{"compound": "Bi1 O4 Te1", "space_group": "No. 5", "system": "neutral vacant Te site, site 4c at 0.23 0.63 0.64, Te-rich", "method": "DFT (r2SCAN)", "Δμ_tot [μB]": 0.0}
{"compound": "scheelite-type strontium molybdate(VI)", "system": "neutral vacant Sr site, Sr-rich", "method": "DFT (r2SCAN)", "Δμ_tot [μB]": 0.0}